Computed values

We ran r2SCAN+rVV10 on the etch step (*O)3Si(OH) + HCOOH(g) → (*O)2Si(OCHO)(OH) + *OH (HCOOH breaking the Si-O back bond) on amorphous SiO2 surface bearing 4.1 OH per square nanometer (reaction site: Si, initial bonds to O: 1.59, 1.62, 1.64 and 1.65 Å, bond broken: 1.62 Å, cell area: 1.45 nm²) (remark: one patch of a glass that a learned potential made; one site of one small amorphous model; the saddle may be that of another motion; the surface is metastable, as it has a lower form; charges from the smooth valence density) and found that its QTAIM charge of the reacting Si atom in the transition state is 3.23 e and its QTAIM charge of the reacting H atom in the transition state is 0.67 e.

When the reaction [C2H3O2]* + Ti(NMe2)4 → NMe2* + [C2H3O2]Ti(NMe2)3 (Ti(NMe2)4 = tetrakis(dimethylamido)titanium) at a full inhibitor layer of acetic acid (bound by AcOH + NH2* → C2H3O2* + NH3; 4.3 per nm²) on amorphous Si3N4 film surface with NH2 and NH site densities of 4.3 and 4.3 nm⁻², respectively (1.16 nm² supercell) is calculated with r2SCAN+rVV10 (remark: one patch of a glass that a learned potential made; the slab has a lower form), the q_Bader of the reacting Si atom at the transition state is 3.14 e, the q_Bader of the reacting O atom at the transition state is -1.31 e, the q_Bader of the reacting Ti atom at the transition state is 2.08 e and the q_Bader of the reacting N atom at the transition state is -1.40 e.